Relaxed structures from a DFT study of these cases, among others:
- the reaction HF(g) → HF(surface, split or whole) on hydroxylated rutile SnO2(110), with 4.7 terminal OH and 4.7 bridging OH per nm², after adsorbing 0.8 HF per nm²
- the removal of one surface atom as H2O(g) on hydroxylated rutile SnO2(110), with 4.7 terminal OH and 4.7 bridging OH per nm², after adsorbing 0.8 HF per nm²
- the reaction HF(g) → HF(surface, split or whole) on hydroxylated rutile SnO2(110), with 4.7 terminal OH and 4.7 bridging OH per nm², after adsorbing 1.6 HF per nm²
- the removal of one surface atom as H2O(g) on hydroxylated rutile SnO2(110), with 4.7 terminal OH and 4.7 bridging OH per nm², after adsorbing 1.6 HF per nm²
- the reaction HF(g) → HF(surface, split or whole) on hydroxylated rutile SnO2(110), with 4.7 terminal OH and 4.7 bridging OH per nm², after adsorbing 3.1 HF per nm²
- the removal of one surface atom as H2O(g) on hydroxylated rutile SnO2(110), with 4.7 terminal OH and 4.7 bridging OH per nm², after adsorbing 3.1 HF per nm²
- the reaction HF(g) → HF(surface, split or whole) on hydroxylated rutile SnO2(110), with 4.7 terminal OH and 4.7 bridging OH per nm², after adsorbing 4.7 HF per nm²
- the removal of one surface atom as H2O(g) on hydroxylated rutile SnO2(110), with 4.7 terminal OH and 4.7 bridging OH per nm², after adsorbing 4.7 HF per nm²

They can include metastable forms and reference structures, such as a clean host or a free molecule. Learned potentials proposed many of the starting structures, and made any amorphous part.

The surface at one coverage (FH25O108Sn48), relaxed in r2SCAN+rVV10 with the first 90 atoms held:
182
Lattice="11.7086 0 0 4.0184 10.9974 0 0 0 34" pbc="T T F"
H 0.828 0.143 2.004
H 3.453 1.976 2.006
H 6.062 3.806 2
H 8.692 5.643 2.003
H 11.317 7.475 2.007
H 13.927 9.304 2.001
O 2.922 1.295 2.444
O 5.537 3.125 2.444
O 8.164 4.962 2.444
O 10.786 6.794 2.445
O 13.402 8.622 2.445
O 4.319 10.459 2.444
H 6.565 1.755 2.693
H 9.187 3.588 2.692
H 11.807 5.422 2.694
H 2.718 7.256 2.695
H 5.341 9.089 2.694
H 7.963 10.921 2.693
O 7.095 1.01 3.107
O 9.716 2.843 3.107
O 12.337 4.676 3.109
O 3.249 6.51 3.108
O 5.871 8.343 3.108
O 8.492 10.176 3.108
O 9.669 0.12 4.24
O 12.29 1.953 4.241
O 3.202 3.786 4.242
O 5.824 5.619 4.24
O 8.445 7.452 4.241
O 11.066 9.284 4.242
Sn 2.659 1.777 4.392
Sn 5.279 3.61 4.392
Sn 7.901 5.443 4.391
Sn 10.522 7.275 4.392
Sn 13.143 9.109 4.392
Sn 4.056 10.942 4.392
Sn 8.5 1.793 4.464
Sn 11.122 3.626 4.466
Sn 2.034 5.459 4.466
Sn 4.655 7.292 4.465
Sn 7.277 9.125 4.465
Sn 9.898 10.958 4.466
O 4.719 1.633 4.638
O 7.339 3.466 4.635
O 9.961 5.299 4.638
O 12.582 7.132 4.639
O 3.494 8.965 4.635
O 6.116 10.798 4.637
O 7.262 0.776 5.745
O 9.883 2.609 5.745
O 12.504 4.442 5.746
O 3.417 6.274 5.745
O 6.038 8.107 5.745
O 8.659 9.94 5.746
O 11.658 0.071 6.449
O 2.571 1.904 6.449
O 5.192 3.738 6.449
O 7.813 5.571 6.449
O 10.434 7.403 6.45
O 13.055 9.236 6.45
Sn 1.314 0.911 7.747
O 5.114 1.058 7.712
Sn 3.936 2.744 7.747
O 7.735 2.891 7.712
Sn 6.556 4.577 7.747
O 10.356 4.724 7.713
Sn 9.178 6.41 7.747
O 12.977 6.557 7.713
Sn 11.799 8.243 7.747
O 3.89 8.39 7.713
Sn 14.42 10.076 7.748
O 6.511 10.223 7.714
Sn 7.173 0.905 7.802
Sn 9.794 2.737 7.802
Sn 12.415 4.57 7.802
Sn 3.328 6.403 7.802
Sn 5.949 8.236 7.802
Sn 8.57 10.069 7.803
O 9.226 0.759 7.857
O 11.847 2.592 7.857
O 2.76 4.425 7.857
O 5.381 6.258 7.858
O 8.002 8.091 7.858
O 10.623 9.924 7.857
O 2.657 1.782 9.054
O 5.278 3.615 9.054
O 7.899 5.448 9.054
O 10.52 7.281 9.055
O 13.141 9.114 9.055
O 4.054 10.947 9.054
O 7.127 0.97 9.846
O 9.747 2.804 9.846
O 12.368 4.638 9.847
O 3.284 6.472 9.849
O 8.522 10.136 9.847
O 5.902 8.301 9.851
O 8.417 7.494 11.049
O 11.04 9.327 11.049
Sn 5.846 0.01 11.149
Sn 11.699 0.017 11.099
O 9.644 0.164 11.057
Sn 2.611 1.849 11.106
O 12.266 1.995 11.054
Sn 5.228 3.683 11.106
O 3.177 3.827 11.051
Sn 7.851 5.514 11.101
O 5.797 5.664 11.061
Sn 10.472 7.347 11.1
Sn 13.095 9.181 11.098
O 4.669 1.695 11.185
Sn 8.465 1.845 11.154
O 7.286 3.53 11.181
Sn 11.089 3.676 11.155
O 9.91 5.361 11.182
Sn 13.711 5.51 11.153
O 12.531 7.194 11.183
Sn 4.624 7.348 11.165
O 3.445 9.03 11.177
Sn 7.242 9.173 11.153
O 6.068 10.861 11.188
O 9.823 2.688 12.446
O 3.366 6.35 12.449
O 8.598 10.024 12.449
O 7.193 0.864 12.451
O 12.455 4.515 12.45
O 5.981 8.213 12.47
O 13.021 9.292 13.148
O 11.641 0.117 13.157
O 2.541 1.95 13.166
O 5.143 3.783 13.169
O 7.767 5.63 13.156
O 10.382 7.468 13.154
O 5.047 1.093 14.345
O 7.677 2.946 14.264
O 10.309 4.784 14.264
O 12.932 6.608 14.264
O 3.843 8.449 14.254
Sn 1.279 0.963 14.446
Sn 6.522 4.621 14.438
Sn 9.148 6.447 14.439
Sn 11.777 8.276 14.426
Sn 14.389 10.121 14.428
O 6.51 10.296 14.412
Sn 7.128 0.969 14.51
Sn 3.899 2.781 14.467
Sn 9.736 2.811 14.504
Sn 12.373 4.627 14.51
Sn 3.282 6.474 14.504
Sn 5.903 8.309 14.542
Sn 8.556 10.102 14.501
O 9.206 0.796 14.631
O 11.797 2.627 14.623
O 2.746 4.474 14.639
O 7.973 8.116 14.64
O 10.627 9.956 14.591
O 5.36 6.296 14.657
O 2.566 1.876 15.778
O 5.312 3.569 15.811
O 7.929 5.4 15.794
O 10.556 7.24 15.788
O 13.172 9.073 15.787
O 4.078 10.895 15.797
H 5.84 2.832 16.23
H 8.458 4.654 16.211
H 11.082 6.499 16.209
H 13.701 8.333 16.208
H 4.593 10.115 16.179
O 6.924 1.438 16.465
O 9.477 3.278 16.455
O 12.119 5.11 16.456
O 3.035 6.964 16.455
O 5.528 8.755 16.485
F 8.661 10.254 16.471
H 2.701 1.355 16.647
H 6.473 0.722 16.931
H 8.936 2.599 16.884
H 11.598 4.429 16.905
H 2.531 6.278 16.914
H 4.938 8.076 16.85
H 7.492 10.799 17.493
O 2.758 0.376 17.839
H 6.016 10.784 17.89

The surface at one coverage (F2H26O108Sn48), relaxed in r2SCAN+rVV10 with the first 90 atoms held:
184
Lattice="11.7086 0 0 4.0184 10.9974 0 0 0 34" pbc="T T F"
H 0.828 0.143 2.004
H 3.453 1.976 2.006
H 6.062 3.806 2
H 8.692 5.643 2.003
H 11.317 7.475 2.007
H 13.927 9.304 2.001
O 2.922 1.295 2.444
O 5.537 3.125 2.444
O 8.164 4.962 2.444
O 10.786 6.794 2.445
O 13.402 8.622 2.445
O 4.319 10.459 2.444
H 6.565 1.755 2.693
H 9.187 3.588 2.692
H 11.807 5.422 2.694
H 2.718 7.256 2.695
H 5.341 9.089 2.694
H 7.963 10.921 2.693
O 7.095 1.01 3.107
O 9.716 2.843 3.107
O 12.337 4.676 3.109
O 3.249 6.51 3.108
O 5.871 8.343 3.108
O 8.492 10.176 3.108
O 9.669 0.12 4.24
O 12.29 1.953 4.241
O 3.202 3.786 4.242
O 5.824 5.619 4.24
O 8.445 7.452 4.241
O 11.066 9.284 4.242
Sn 2.659 1.777 4.392
Sn 5.279 3.61 4.392
Sn 7.901 5.443 4.391
Sn 10.522 7.275 4.392
Sn 13.143 9.109 4.392
Sn 4.056 10.942 4.392
Sn 8.5 1.793 4.464
Sn 11.122 3.626 4.466
Sn 2.034 5.459 4.466
Sn 4.655 7.292 4.465
Sn 7.277 9.125 4.465
Sn 9.898 10.958 4.466
O 4.719 1.633 4.638
O 7.339 3.466 4.635
O 9.961 5.299 4.638
O 12.582 7.132 4.639
O 3.494 8.965 4.635
O 6.116 10.798 4.637
O 7.262 0.776 5.745
O 9.883 2.609 5.745
O 12.504 4.442 5.746
O 3.417 6.274 5.745
O 6.038 8.107 5.745
O 8.659 9.94 5.746
O 11.658 0.071 6.449
O 2.571 1.904 6.449
O 5.192 3.738 6.449
O 7.813 5.571 6.449
O 10.434 7.403 6.45
O 13.055 9.236 6.45
Sn 1.314 0.911 7.747
O 5.114 1.058 7.712
Sn 3.936 2.744 7.747
O 7.735 2.891 7.712
Sn 6.556 4.577 7.747
O 10.356 4.724 7.713
Sn 9.178 6.41 7.747
O 12.977 6.557 7.713
Sn 11.799 8.243 7.747
O 3.89 8.39 7.713
Sn 14.42 10.076 7.748
O 6.511 10.223 7.714
Sn 7.173 0.905 7.802
Sn 9.794 2.737 7.802
Sn 12.415 4.57 7.802
Sn 3.328 6.403 7.802
Sn 5.949 8.236 7.802
Sn 8.57 10.069 7.803
O 9.226 0.759 7.857
O 11.847 2.592 7.857
O 2.76 4.425 7.857
O 5.381 6.258 7.858
O 8.002 8.091 7.858
O 10.623 9.924 7.857
O 2.657 1.782 9.054
O 5.278 3.615 9.054
O 7.899 5.448 9.054
O 10.52 7.281 9.055
O 13.141 9.114 9.055
O 4.054 10.947 9.054
O 9.749 2.798 9.849
O 12.372 4.632 9.847
O 3.284 6.464 9.847
O 5.903 8.299 9.845
O 8.529 10.135 9.847
O 7.131 0.968 9.85
Sn 11.698 0.012 11.099
O 9.642 0.162 11.066
Sn 2.611 1.846 11.098
O 12.263 1.994 11.054
Sn 5.235 3.68 11.098
Sn 11.09 3.673 11.147
O 3.178 3.829 11.062
Sn 7.857 5.512 11.106
O 5.802 5.66 11.068
Sn 10.475 7.346 11.107
O 8.422 7.489 11.063
Sn 7.245 9.173 11.149
Sn 13.094 9.177 11.105
O 11.041 9.327 11.066
Sn 5.851 0.016 11.162
O 4.669 1.696 11.172
Sn 8.469 1.844 11.159
O 7.294 3.529 11.18
O 9.914 5.359 11.184
Sn 13.707 5.507 11.152
O 12.531 7.191 11.175
Sn 4.62 7.341 11.154
O 3.442 9.026 11.176
O 6.066 10.858 11.178
O 3.34 6.365 12.449
O 5.979 8.186 12.441
O 8.609 10.015 12.441
O 7.203 0.888 12.465
O 9.816 2.722 12.461
O 12.424 4.541 12.455
O 2.536 1.957 13.147
O 11.616 0.122 13.151
O 5.189 3.768 13.154
O 7.816 5.585 13.173
O 10.417 7.418 13.169
O 13.018 9.257 13.165
O 5.069 1.106 14.245
O 3.84 8.438 14.266
O 6.47 10.271 14.264
Sn 1.298 0.934 14.427
Sn 3.918 2.773 14.424
O 7.742 2.966 14.41
Sn 6.527 4.619 14.447
O 12.907 6.583 14.361
Sn 14.392 10.105 14.432
Sn 7.131 0.976 14.536
Sn 9.785 2.763 14.518
Sn 12.396 4.598 14.512
O 10.331 4.764 14.498
Sn 3.278 6.465 14.508
Sn 9.149 6.457 14.463
Sn 5.903 8.292 14.5
Sn 11.762 8.278 14.465
Sn 8.534 10.126 14.496
O 9.2 0.772 14.606
O 11.848 2.608 14.579
O 2.763 4.451 14.588
O 5.343 6.284 14.6
O 7.968 8.135 14.588
O 10.613 9.97 14.62
O 2.696 1.734 15.783
O 5.312 3.559 15.797
O 7.806 5.564 15.78
O 10.436 7.381 15.78
O 13.178 9.066 15.807
O 4.091 10.894 15.783
H 3.223 0.994 16.204
H 5.835 2.79 16.198
H 13.705 8.331 16.231
H 4.617 10.153 16.204
O 8.286 10.606 16.449
O 6.754 1.411 16.474
F 9.78 2.789 16.491
F 12.492 4.729 16.484
O 3.085 6.936 16.467
O 5.646 8.752 16.452
H 8.043 5.136 16.653
H 10.608 6.911 16.682
H 6.157 0.735 16.832
H 2.615 6.232 16.933
H 5.081 8.083 16.866
H 7.769 9.924 16.9
H 8.96 3.616 17.53
H 11.412 5.419 17.558
O 10.79 6.084 17.919
O 8.513 4.373 17.989
H 9.998 5.587 18.18
H 7.83 3.998 18.552

The surface at one coverage (F4H28O108Sn48), relaxed in r2SCAN+rVV10 with the first 90 atoms held:
188
Lattice="11.7086 0 0 4.0184 10.9974 0 0 0 34" pbc="T T F"
H 0.828 0.143 2.004
H 3.453 1.976 2.006
H 6.062 3.806 2
H 8.692 5.643 2.003
H 11.317 7.475 2.007
H 13.927 9.304 2.001
O 2.922 1.295 2.444
O 5.537 3.125 2.444
O 8.164 4.962 2.444
O 10.786 6.794 2.445
O 13.402 8.622 2.445
O 4.319 10.459 2.444
H 6.565 1.755 2.693
H 9.187 3.588 2.692
H 11.807 5.422 2.694
H 2.718 7.256 2.695
H 5.341 9.089 2.694
H 7.963 10.921 2.693
O 7.095 1.01 3.107
O 9.716 2.843 3.107
O 12.337 4.676 3.109
O 3.249 6.51 3.108
O 5.871 8.343 3.108
O 8.492 10.176 3.108
O 9.669 0.12 4.24
O 12.29 1.953 4.241
O 3.202 3.786 4.242
O 5.824 5.619 4.24
O 8.445 7.452 4.241
O 11.066 9.284 4.242
Sn 2.659 1.777 4.392
Sn 5.279 3.61 4.392
Sn 7.901 5.443 4.391
Sn 10.522 7.275 4.392
Sn 13.143 9.109 4.392
Sn 4.056 10.942 4.392
Sn 8.5 1.793 4.464
Sn 11.122 3.626 4.466
Sn 2.034 5.459 4.466
Sn 4.655 7.292 4.465
Sn 7.277 9.125 4.465
Sn 9.898 10.958 4.466
O 4.719 1.633 4.638
O 7.339 3.466 4.635
O 9.961 5.299 4.638
O 12.582 7.132 4.639
O 3.494 8.965 4.635
O 6.116 10.798 4.637
O 7.262 0.776 5.745
O 9.883 2.609 5.745
O 12.504 4.442 5.746
O 3.417 6.274 5.745
O 6.038 8.107 5.745
O 8.659 9.94 5.746
O 11.658 0.071 6.449
O 2.571 1.904 6.449
O 5.192 3.738 6.449
O 7.813 5.571 6.449
O 10.434 7.403 6.45
O 13.055 9.236 6.45
Sn 1.314 0.911 7.747
O 5.114 1.058 7.712
Sn 3.936 2.744 7.747
O 7.735 2.891 7.712
Sn 6.556 4.577 7.747
O 10.356 4.724 7.713
Sn 9.178 6.41 7.747
O 12.977 6.557 7.713
Sn 11.799 8.243 7.747
O 3.89 8.39 7.713
Sn 14.42 10.076 7.748
O 6.511 10.223 7.714
Sn 7.173 0.905 7.802
Sn 9.794 2.737 7.802
Sn 12.415 4.57 7.802
Sn 3.328 6.403 7.802
Sn 5.949 8.236 7.802
Sn 8.57 10.069 7.803
O 9.226 0.759 7.857
O 11.847 2.592 7.857
O 2.76 4.425 7.857
O 5.381 6.258 7.858
O 8.002 8.091 7.858
O 10.623 9.924 7.857
O 2.657 1.782 9.054
O 5.278 3.615 9.054
O 7.899 5.448 9.054
O 10.52 7.281 9.055
O 13.141 9.114 9.055
O 4.054 10.947 9.054
O 7.137 0.952 9.848
O 9.756 2.786 9.844
O 12.383 4.622 9.845
O 3.292 6.455 9.848
O 5.913 8.288 9.847
O 8.537 10.12 9.849
Sn 11.706 0.004 11.105
O 9.648 0.157 11.08
Sn 2.618 1.839 11.103
Sn 8.468 1.835 11.149
O 12.27 1.986 11.084
Sn 5.24 3.671 11.105
Sn 11.09 3.669 11.146
O 3.184 3.822 11.095
Sn 7.859 5.503 11.105
O 5.803 5.653 11.085
Sn 10.478 7.336 11.102
O 8.421 7.489 11.077
Sn 7.25 9.172 11.149
Sn 13.103 9.17 11.099
O 11.042 9.324 11.087
Sn 5.849 0.007 11.155
O 4.674 1.689 11.159
O 7.294 3.519 11.161
O 9.913 5.352 11.16
Sn 13.714 5.51 11.161
O 12.533 7.19 11.157
Sn 4.628 7.338 11.155
O 3.452 9.022 11.163
O 6.073 10.854 11.165
O 9.796 2.711 12.445
O 12.427 4.534 12.434
O 7.167 0.908 12.463
O 3.349 6.393 12.451
O 5.968 8.232 12.451
O 8.568 10.078 12.461
O 11.683 0.053 13.167
O 2.609 1.862 13.166
O 5.223 3.689 13.17
O 7.812 5.545 13.162
O 10.417 7.397 13.154
O 13.07 9.239 13.151
O 12.935 6.586 14.246
Sn 1.306 0.935 14.449
O 10.298 4.728 14.364
Sn 11.793 8.248 14.419
O 3.91 8.447 14.411
Sn 14.415 10.085 14.448
O 9.219 0.754 14.524
Sn 7.162 0.916 14.524
O 5.096 1.084 14.525
O 11.848 2.615 14.507
Sn 9.784 2.741 14.503
Sn 3.913 2.776 14.456
O 7.716 2.911 14.512
O 2.741 4.452 14.535
Sn 6.535 4.598 14.461
Sn 12.382 4.612 14.491
O 5.351 6.269 14.519
Sn 9.161 6.411 14.451
Sn 3.294 6.454 14.524
O 8.015 8.098 14.512
Sn 5.954 8.241 14.51
O 10.633 9.918 14.525
Sn 8.568 10.081 14.521
O 6.503 10.25 14.516
O 11.676 0.058 15.77
O 2.576 1.896 15.779
O 5.189 3.72 15.781
O 7.821 5.536 15.767
O 10.565 7.221 15.793
O 13.187 9.036 15.789
H 11.087 6.494 16.227
H 13.705 8.271 16.197
F 7.205 0.914 16.494
F 9.886 2.857 16.474
O 12.2 5.066 16.454
O 2.922 6.86 16.462
F 5.935 8.25 16.483
F 8.605 10.058 16.491
H 4.288 10.69 16.649
H 2.867 1.463 16.65
H 5.412 3.253 16.651
H 7.967 5.064 16.662
H 2.307 6.191 16.803
H 11.725 4.363 16.917
H 3.85 0.024 17.51
H 6.245 1.698 17.517
H 8.693 3.474 17.529
H 5.402 9.297 17.52
O 5.723 2.42 17.941
O 8.089 4.153 17.889
O 3.337 0.745 17.953
O 5.016 10.086 17.985
H 7.286 3.687 18.166
H 2.549 0.297 18.301
H 4.925 2.002 18.299
H 4.399 9.737 18.635

The surface at one coverage (F6H30O108Sn48), relaxed in r2SCAN+rVV10 with the first 90 atoms held:
192
Lattice="11.7086 0 0 4.0184 10.9974 0 0 0 34" pbc="T T F"
H 0.828 0.143 2.004
H 3.453 1.976 2.006
H 6.062 3.806 2
H 8.692 5.643 2.003
H 11.317 7.475 2.007
H 13.927 9.304 2.001
O 2.922 1.295 2.444
O 5.537 3.125 2.444
O 8.164 4.962 2.444
O 10.786 6.794 2.445
O 13.402 8.622 2.445
O 4.319 10.459 2.444
H 6.565 1.755 2.693
H 9.187 3.588 2.692
H 11.807 5.422 2.694
H 2.718 7.256 2.695
H 5.341 9.089 2.694
H 7.963 10.921 2.693
O 7.095 1.01 3.107
O 9.716 2.843 3.107
O 12.337 4.676 3.109
O 3.249 6.51 3.108
O 5.871 8.343 3.108
O 8.492 10.176 3.108
O 9.669 0.12 4.24
O 12.29 1.953 4.241
O 3.202 3.786 4.242
O 5.824 5.619 4.24
O 8.445 7.452 4.241
O 11.066 9.284 4.242
Sn 2.659 1.777 4.392
Sn 5.279 3.61 4.392
Sn 7.901 5.443 4.391
Sn 10.522 7.275 4.392
Sn 13.143 9.109 4.392
Sn 4.056 10.942 4.392
Sn 8.5 1.793 4.464
Sn 11.122 3.626 4.466
Sn 2.034 5.459 4.466
Sn 4.655 7.292 4.465
Sn 7.277 9.125 4.465
Sn 9.898 10.958 4.466
O 4.719 1.633 4.638
O 7.339 3.466 4.635
O 9.961 5.299 4.638
O 12.582 7.132 4.639
O 3.494 8.965 4.635
O 6.116 10.798 4.637
O 7.262 0.776 5.745
O 9.883 2.609 5.745
O 12.504 4.442 5.746
O 3.417 6.274 5.745
O 6.038 8.107 5.745
O 8.659 9.94 5.746
O 11.658 0.071 6.449
O 2.571 1.904 6.449
O 5.192 3.738 6.449
O 7.813 5.571 6.449
O 10.434 7.403 6.45
O 13.055 9.236 6.45
Sn 1.314 0.911 7.747
O 5.114 1.058 7.712
Sn 3.936 2.744 7.747
O 7.735 2.891 7.712
Sn 6.556 4.577 7.747
O 10.356 4.724 7.713
Sn 9.178 6.41 7.747
O 12.977 6.557 7.713
Sn 11.799 8.243 7.747
O 3.89 8.39 7.713
Sn 14.42 10.076 7.748
O 6.511 10.223 7.714
Sn 7.173 0.905 7.802
Sn 9.794 2.737 7.802
Sn 12.415 4.57 7.802
Sn 3.328 6.403 7.802
Sn 5.949 8.236 7.802
Sn 8.57 10.069 7.803
O 9.226 0.759 7.857
O 11.847 2.592 7.857
O 2.76 4.425 7.857
O 5.381 6.258 7.858
O 8.002 8.091 7.858
O 10.623 9.924 7.857
O 2.657 1.782 9.054
O 5.278 3.615 9.054
O 7.899 5.448 9.054
O 10.52 7.281 9.055
O 13.141 9.114 9.055
O 4.054 10.947 9.054
O 7.138 0.954 9.847
O 9.759 2.787 9.846
O 12.38 4.621 9.846
O 3.293 6.453 9.847
O 5.914 8.286 9.846
O 8.536 10.119 9.847
Sn 11.705 0.005 11.102
O 9.647 0.157 11.084
Sn 2.619 1.838 11.107
O 12.27 1.99 11.086
Sn 5.238 3.67 11.105
O 3.181 3.822 11.084
Sn 7.859 5.503 11.103
O 5.802 5.655 11.085
Sn 10.481 7.336 11.103
O 8.424 7.488 11.085
Sn 13.102 9.169 11.103
O 11.044 9.321 11.083
Sn 5.85 0.006 11.152
O 4.673 1.688 11.158
Sn 8.47 1.839 11.152
O 7.294 3.521 11.159
Sn 11.092 3.672 11.151
O 9.915 5.354 11.159
Sn 13.714 5.505 11.153
O 12.537 7.187 11.158
Sn 4.625 7.337 11.153
O 3.449 9.02 11.158
Sn 7.247 9.171 11.151
O 6.071 10.854 11.16
O 5.958 8.225 12.449
O 7.18 0.893 12.453
O 9.804 2.725 12.45
O 12.424 4.557 12.45
O 3.335 6.391 12.452
O 8.578 10.059 12.452
O 11.669 0.054 13.158
O 2.588 1.889 13.167
O 5.203 3.717 13.162
O 7.826 5.551 13.159
O 10.449 7.387 13.161
O 13.067 9.219 13.159
Sn 1.288 0.945 14.444
O 5.078 1.109 14.423
O 7.703 2.94 14.408
Sn 6.532 4.613 14.449
O 10.325 4.773 14.408
Sn 9.154 6.446 14.444
O 12.943 6.605 14.412
O 3.857 8.438 14.406
Sn 14.395 10.11 14.447
O 6.477 10.271 14.41
Sn 7.134 0.961 14.514
Sn 3.913 2.787 14.463
Sn 9.755 2.793 14.509
Sn 12.377 4.626 14.51
O 5.359 6.292 14.549
Sn 3.29 6.458 14.515
Sn 5.91 8.291 14.509
Sn 11.776 8.281 14.451
Sn 8.531 10.125 14.512
O 9.203 0.792 14.557
O 11.824 2.624 14.559
O 2.734 4.457 14.552
O 7.979 8.124 14.554
O 10.598 9.957 14.555
O 2.642 1.793 15.77
O 5.273 3.643 15.769
O 7.897 5.465 15.761
O 10.513 7.295 15.764
O 13.133 9.13 15.763
O 4.044 10.96 15.761
F 7.08 1.023 16.48
F 9.69 2.867 16.476
F 12.322 4.685 16.48
F 3.237 6.52 16.477
F 5.851 8.356 16.476
F 8.471 10.182 16.48
H 11.44 0.391 16.632
H 2.325 2.185 16.638
H 5.073 4.128 16.646
H 7.658 5.929 16.628
H 10.251 7.732 16.635
H 12.878 9.575 16.641
H 7.935 0.095 17.49
H 10.428 1.857 17.474
H 12.928 3.625 17.49
H 4.253 5.708 17.481
H 6.778 7.503 17.469
H 9.317 9.267 17.492
O 10.933 1.13 17.913
O 1.634 2.845 17.941
O 4.828 5.014 17.878
O 7.292 6.778 17.9
O 9.803 8.526 17.931
O 12.47 10.366 17.915
H 5.626 5.472 18.18
H 11.713 1.568 18.288
H 8.078 7.197 18.279
H 13.257 10.792 18.284
H 10.572 8.929 18.354
H 2.294 3.207 18.542

The surface at one coverage (F8H32O108Sn48), relaxed in r2SCAN+rVV10 with the first 90 atoms held:
196
Lattice="11.7086 0 0 4.0184 10.9974 0 0 0 34" pbc="T T F"
H 0.828 0.143 2.004
H 3.453 1.976 2.006
H 6.062 3.806 2
H 8.692 5.643 2.003
H 11.317 7.475 2.007
H 13.927 9.304 2.001
O 2.922 1.295 2.444
O 5.537 3.125 2.444
O 8.164 4.962 2.444
O 10.786 6.794 2.445
O 13.402 8.622 2.445
O 4.319 10.459 2.444
H 6.565 1.755 2.693
H 9.187 3.588 2.692
H 11.807 5.422 2.694
H 2.718 7.256 2.695
H 5.341 9.089 2.694
H 7.963 10.921 2.693
O 7.095 1.01 3.107
O 9.716 2.843 3.107
O 12.337 4.676 3.109
O 3.249 6.51 3.108
O 5.871 8.343 3.108
O 8.492 10.176 3.108
O 9.669 0.12 4.24
O 12.29 1.953 4.241
O 3.202 3.786 4.242
O 5.824 5.619 4.24
O 8.445 7.452 4.241
O 11.066 9.284 4.242
Sn 2.659 1.777 4.392
Sn 5.279 3.61 4.392
Sn 7.901 5.443 4.391
Sn 10.522 7.275 4.392
Sn 13.143 9.109 4.392
Sn 4.056 10.942 4.392
Sn 8.5 1.793 4.464
Sn 11.122 3.626 4.466
Sn 2.034 5.459 4.466
Sn 4.655 7.292 4.465
Sn 7.277 9.125 4.465
Sn 9.898 10.958 4.466
O 4.719 1.633 4.638
O 7.339 3.466 4.635
O 9.961 5.299 4.638
O 12.582 7.132 4.639
O 3.494 8.965 4.635
O 6.116 10.798 4.637
O 7.262 0.776 5.745
O 9.883 2.609 5.745
O 12.504 4.442 5.746
O 3.417 6.274 5.745
O 6.038 8.107 5.745
O 8.659 9.94 5.746
O 11.658 0.071 6.449
O 2.571 1.904 6.449
O 5.192 3.738 6.449
O 7.813 5.571 6.449
O 10.434 7.403 6.45
O 13.055 9.236 6.45
Sn 1.314 0.911 7.747
O 5.114 1.058 7.712
Sn 3.936 2.744 7.747
O 7.735 2.891 7.712
Sn 6.556 4.577 7.747
O 10.356 4.724 7.713
Sn 9.178 6.41 7.747
O 12.977 6.557 7.713
Sn 11.799 8.243 7.747
O 3.89 8.39 7.713
Sn 14.42 10.076 7.748
O 6.511 10.223 7.714
Sn 7.173 0.905 7.802
Sn 9.794 2.737 7.802
Sn 12.415 4.57 7.802
Sn 3.328 6.403 7.802
Sn 5.949 8.236 7.802
Sn 8.57 10.069 7.803
O 9.226 0.759 7.857
O 11.847 2.592 7.857
O 2.76 4.425 7.857
O 5.381 6.258 7.858
O 8.002 8.091 7.858
O 10.623 9.924 7.857
O 2.657 1.782 9.054
O 5.278 3.615 9.054
O 7.899 5.448 9.054
O 10.52 7.281 9.055
O 13.141 9.114 9.055
O 4.054 10.947 9.054
O 7.137 0.952 9.847
O 9.759 2.786 9.845
O 12.383 4.621 9.847
O 3.292 6.451 9.847
O 5.914 8.284 9.845
O 8.538 10.119 9.847
Sn 11.705 0.003 11.105
O 9.648 0.156 11.088
Sn 2.618 1.837 11.1
Sn 8.469 1.837 11.149
O 12.268 1.988 11.087
Sn 5.24 3.67 11.108
Sn 11.093 3.672 11.147
O 3.183 3.822 11.088
Sn 7.86 5.501 11.105
O 5.803 5.655 11.087
Sn 4.624 7.336 11.149
Sn 10.482 7.335 11.101
O 8.423 7.487 11.087
Sn 7.248 9.171 11.147
Sn 13.103 9.169 11.108
O 11.046 9.321 11.088
Sn 5.851 0.006 11.157
O 4.675 1.689 11.161
O 7.294 3.52 11.157
O 9.915 5.353 11.156
Sn 13.715 5.504 11.157
O 12.538 7.188 11.162
O 3.449 9.019 11.158
O 6.07 10.852 11.156
O 9.799 2.73 12.442
O 5.954 8.229 12.442
O 7.181 0.897 12.454
O 12.421 4.559 12.45
O 3.336 6.396 12.454
O 8.576 10.057 12.45
O 11.675 0.042 13.165
O 2.588 1.88 13.153
O 5.21 3.719 13.17
O 7.83 5.541 13.165
O 10.452 7.379 13.153
O 13.074 9.218 13.17
Sn 1.296 0.946 14.442
O 5.087 1.098 14.425
Sn 3.912 2.772 14.445
O 7.7 2.94 14.421
O 10.327 4.77 14.407
Sn 9.159 6.444 14.442
O 12.951 6.597 14.425
Sn 11.775 8.27 14.446
O 3.855 8.438 14.421
O 6.482 10.269 14.407
O 9.212 0.795 14.539
Sn 7.142 0.949 14.519
O 11.82 2.617 14.546
Sn 9.754 2.795 14.494
O 2.737 4.45 14.538
Sn 6.533 4.615 14.463
Sn 12.381 4.618 14.513
O 5.367 6.293 14.539
Sn 3.297 6.447 14.519
O 7.975 8.116 14.546
Sn 5.909 8.294 14.494
O 10.601 9.949 14.538
Sn 8.536 10.116 14.513
Sn 14.397 10.114 14.463
O 2.648 1.794 15.755
O 5.252 3.64 15.754
O 7.9 5.47 15.776
O 10.511 7.293 15.755
O 13.115 9.139 15.754
O 4.055 10.969 15.776
F 7.136 1.002 16.483
F 9.684 2.858 16.463
F 12.322 4.645 16.478
F 3.291 6.501 16.483
F 5.839 8.357 16.463
F 8.477 10.144 16.478
H 11.547 0.478 16.617
H 2.4 2.249 16.636
H 7.702 5.977 16.617
H 10.264 7.748 16.636
H 5.069 3.767 16.73
H 12.933 9.266 16.73
H 10.914 2.278 17.368
H 7.069 7.776 17.368
H 1.609 3.811 17.509
H 9.473 9.309 17.509
H 8.265 1.128 17.722
H 4.42 6.627 17.722
O 11.35 1.539 17.852
O 2.073 3.04 17.906
O 7.504 7.037 17.852
O 9.936 8.539 17.906
H 12.17 1.898 18.229
H 2.934 3.369 18.228
F 4.618 3.958 18.187
H 8.325 7.396 18.229
H 10.797 8.868 18.229
F 12.482 9.457 18.187
H 9.693 1.038 18.424
H 4.78 5.049 18.378
H 5.848 6.537 18.424
H 12.643 10.548 18.378
O 8.758 0.759 18.491
O 4.912 6.257 18.491
